{"formula": "tetragonal CdMg2Te5Zn2", "sg": "I-4m2", "xc": "r²SCAN+rVV10 and r²SCAN", "strongest Raman line [cm-1]": 70, "strongest Raman line percent of area": 44, "strongest Raman line efficiency [×10⁻⁹ per cm per sr]": 72, "total Raman efficiency [×10⁻⁹ per cm per sr]": 160, "mean electronic permittivity": 6.47}
{"formula": "rhombohedral Al2C3N6", "sg": "R-3c", "xc": "r2SCAN", "vibrational free energy (50 K) [meV/atom]": 123, "vibrational free energy (100 K) [meV/atom]": 123, "vibrational free energy (200 K) [meV/atom]": 118, "vibrational free energy (298 K) [meV/atom]": 109, "vibrational free energy (600 K) [meV/atom]": 51, "vibrational free energy (1000 K) [meV/atom]": -73}
{"formula": "β-BrHfN", "case": "p-type conduction", "xc": "r²SCAN+SOC", "highest power factor over relaxation time (300 K) [×10¹⁰ W/(m K² s)]": 5.0, "highest power factor over relaxation time (600 K) [×10¹⁰ W/(m K² s)]": 12, "highest power factor over relaxation time (900 K) [×10¹⁰ W/(m K² s)]": 18}
{"formula": "monoclinic AgBi2ClSe3", "sg": "P21/m", "case": "p-type conduction", "xc": "HSE06+SOC", "Seebeck coefficient at 600 K (doping 1e+18 per cm³) [μV/K]": 704, "Seebeck coefficient at 600 K (doping 1e+19 per cm³) [μV/K]": 508, "Seebeck coefficient at 600 K (doping 1e+20 per cm³) [μV/K]": 311, "Seebeck coefficient at 600 K (doping 1e+21 per cm³) [μV/K]": 119}
{"formula": "AgIn2SbTe2", "sg": "Cmc21", "xc": "r²SCAN+rVV10 and r²SCAN", "remark": "signs depend on the cell's orientation", "piezoelectric stress coefficient (e15) [C/m²]": -0.04, "piezoelectric stress coefficient (e24) [C/m²]": 0.09, "piezoelectric stress coefficient (e31) [C/m²]": -0.12, "piezoelectric stress coefficient (e32) [C/m²]": -0.11, "piezoelectric stress coefficient (e33) [C/m²]": -0.18}
{"formula": "tetragonal NiOSSr", "sg": "P4/nmm", "case": "at 300 kelvin", "xc": "r2SCAN", "lattice thermal conductivity [W/(m K)]": 5.6, "isotopically pure lattice thermal conductivity [W/(m K)]": 5.6, "lattice thermal conductivity in 100 nm grains [W/(m K)]": 4.6, "lattice thermal diffusivity [mm²/s]": 2.6, "isochoric heat capacity [MJ/(m³ K)]": 2.17, "heat capacity weighted anharmonic linewidth percent of frequency": 4.3}
{"formula": "MgTiSiO5", "sg": "Cc", "xc": "r2SCAN", "remark": "signs depend on the cell's orientation", "piezoelectric strain coefficient (d11) [pC/N]": -7.5, "piezoelectric strain coefficient (d12) [pC/N]": -7.6, "piezoelectric strain coefficient (d13) [pC/N]": 27.9, "piezoelectric strain coefficient (d15) [pC/N]": -18.5, "piezoelectric strain coefficient (d24) [pC/N]": -2.7, "piezoelectric strain coefficient (d26) [pC/N]": -1.4}
{"formula": "Heusler Fe2SiTi", "xc": "r²SCAN+SOC", "remark": "The undoped crystal's own electrons and holes change the coefficient by 10 μV/K or more up to 10¹⁸ per cm³ at 600 K and up to 10¹⁹ at 900 K, and the second set's often at heavier doping and lower temperature too. Those values hang on the gap, and on giving electrons and holes the same relaxation time", "undoped Seebeck coefficient with scattering by density of states (600 K) [μV/K]": 634, "undoped Seebeck coefficient with scattering by density of states (900 K) [μV/K]": 423}
{"formula": "trigonal Bi4Mg5Sr", "sg": "P-3m1", "xc": "r²SCAN+rVV10", "mean on site force constant (Sr) [N/m]": 56, "mean on site force constant (Mg) [N/m]": 56, "mean on site force constant (Bi) [N/m]": 82}
{"formula": "HfBe5", "sg": "P6/mmm", "xc": "r²SCAN+SOC", "remark": "The undoped crystal's own electrons and holes change the coefficient by 10 μV/K or more up to 10²¹ per cm³ at 300 K, up to 10²¹ at 600 K and up to 10²¹ at 900 K, and the second set's often at heavier doping and lower temperature too. Those values hang on the overlap, and on giving electrons and holes the same relaxation time. HSE06 gives these bands no gap", "undoped carriers of each sign (300 K) [per cm³]": 2.1e+21, "undoped carriers of each sign (600 K) [per cm³]": 2.2e+21, "undoped carriers of each sign (900 K) [per cm³]": 2.3e+21}
{"formula": "monoclinic Bi6O16P2Zr", "sg": "C2", "xc": "r2SCAN", "spontaneous polarisation [μC/cm²]": 29.3, "switching barrier upper bound [meV/atom]": 17.5, "polar well depth upper bound [meV/atom]": 17.5, "ideal switching field upper bound [MV/cm]": 10.9, "non-polar reference's energy above the crystal [meV/atom]": 17.5}
{"formula": "monoclinic Ca2MnO6Ta", "sg": "P21/m", "case": "at 600 kelvin", "xc": "r²SCAN+U", "median free path (heat carriers) [nm]": 9.9, "median speed (heat carriers) [km/s]": 3.2, "median lifetime (heat carriers) [ps]": 2.9}